ωB97M-V//ωB97X-D3(BJ) run on vapor-phase oxidative addition (OA) step IrCl(CO)2 + NH3 → IrH(NH2)Cl(CO)2 (remark: this method missed its lab check on transition metals' reaction enthalpies) finished: reaction Gibbs free energy (T = 100 °C, p = 1 bar) = 6.0 kJ mol⁻¹, reaction Gibbs free energy (T = 200 °C, p = 1 bar) = 21.0 kJ mol⁻¹
LAK on r²SCAN geometries run on In2O3 in the amorphous phase, O atom (bonded to 3 In; to 4 In without the defect; 2.84 Å from the defect) at an O vacancy with one H 3.8 Å away (charge -1; as H on metal; the missing O was bonded to 3 In; the metals nearest to the vacant site are In at 1.8 Å, In at 1.9 Å, In at 2.2 Å, In at 3.5 Å and In at 3.5 Å) (remark: such values missed their lab check; a learned potential made the glass; it may ionize in a larger cell; metals trap two of the electrons, and in HSE06 such forms are almost never as stable as charge +1) finished: nuclear quadrupole coupling constant C_Q of ¹⁷O = 4.59 MHz